Crystal, Symmetry, Case, Method, Remark, Highest Γ-point phonon frequency [cm^-1]
In2 Se5 Sn1, "P1, No. 1", -, DFT-HSE06, without LO-TO splitting, 261
Fe1 Ir7, "Fm-3m, No. 225", under 20 GPa pressure, HISS, not the ground state; without LO-TO splitting, 249